Simulation summary

| Crystal | Symmetry | Functional | Result |
|---|---|---|---|
| monoclinic Au6Pd2Y | C2/m, no. 12 | r²SCAN | interband ε2 (0.5 eV) 65; interband ε2 (0.75 eV) 42; interband ε2 (1 eV) 35; interband ε2 (1.25 eV) 26; interband ε2 (1.5 eV) 20; interband ε2 (2 eV) 15 |
| tetragonal Ta4ZrBa3O15 | P4/mbm, no. 127 | r²SCAN | electron mass (in the ab plane) 3.0 m_e; electron mass (along c) 0.39 m_e |